With r²SCAN+rVV10, we obtain for the etch step (*O)3SiF + H2(g) → (*O)2SiHF + *OH (H2 breaking the Si-O back bond) on (101) surface of α-cristobalite SiO2 with a single-silanol density of 4.9 nm⁻² (1.63 nm² supercell) a Si-H distance at the transition state (a bond that the reaction forms) of 1.67 Å, a O-H distance at the transition state (a bond that the reaction forms) of 1.16 Å, a H-H distance at the transition state (a bond that the reaction breaks) of 1.08 Å, a Si-O distance at the transition state (a bond that the reaction breaks) of 1.80 Å and a lower bound on the transition state's imaginary frequency of 1198 cm-1.
With r²SCAN+rVV10, we obtain for the etch step (*Si)GeH2(OH) → *SiH + GeH(OH)(g) (GeH(OH) leaving) on Si(111) with a monolayer of H (one on each outermost Si atom) (1.15 nm² supercell) a Si-H distance at the transition state (a bond that the reaction forms) of 1.83 Å, a Ge-H distance at the transition state (a bond that the reaction breaks) of 1.74 Å, a Ge-Si distance at the transition state (a bond that the reaction breaks) of 2.41 Å and a lower bound on the transition state's imaginary frequency of 330 cm-1.